First-principles data

| formula | method | work of interfacial separation [J m-2] | minimum atom–atom distance between film and substrate [angstrom] | contact potential difference Φ(Hf2Ge) − Φ(MoP2) [eV] |
|---|---|---|---|---|
| Hf2Ge(101) grown on MoP2(010) | r2SCAN+rVV10 | 2.53 | 2.39 | -1.36 |